DFT results

ordered W<sub>0.5</sub>Mo<sub>0.5</sub>O<sub>3</sub> in P4mm, ε<sub>biax</sub> = -1.5% in the (001) plane by PET-MAD-S 1.6 (machine-learned potential) -> cell volume per atom 13.9 Å3/atom
CSiO4 in F-43m by r²SCAN -> frequency of the lowest Γ-point optical mode (negative values denote imaginary frequencies) -222.0 cm⁻¹
KCa<sub>4</sub>AsO<sub>3</sub> in P-6m2, ε<sub>biax</sub> = -3% in the (10-10) plane by mBJ -> calculated E<sub>g</sub> (direct) 3.378 eV
Sc3InN4 in C2/m, C2/m order with 42% unlike pairs by PET-MAD-S 1.6 (machine-learned potential) -> energy relative to the C2/m ordering with 46% unlike pairs 2.659 meV per atom
NbMoIr<sub>6</sub> in P-6m2 by r2SCAN+rVV10 (remark: doubtful: it includes the strain energy of another functional's geometry) -> E<sub>f</sub> -0.53 eV per atom
Sr2AlBiO6 in P4/mmm by PBE -> E<sub>f</sub> -2.23 eV per atom
Pt<sub>3</sub>NiGeSi<sub>3</sub> in Pm, ε<sub>biax</sub> = +0.8% in the (001) plane by PBE -> length of lattice vector a 5.589 Å, unit-cell edge length b 3.620 Å, lattice parameter c 5.985 Å, crystal density 10.98 g/cm3, average nearest-neighbor distance 2.399 Å, distance from platinum to the closest atom in its first coordination shell 2.365 Å
Mo<sub>2</sub>Co<sub>3</sub>Ni<sub>3</sub> in Pmmm by PBEsol -> crystal density 10.00 g/cm3, average nearest-neighbor distance 2.487 Å, length of lattice vector a 3.486 Å, unit-cell edge length b 3.648 Å, lattice parameter c 7.112 Å, Mo-site bond length averaged over the 12 nearest neighbours 2.520 Å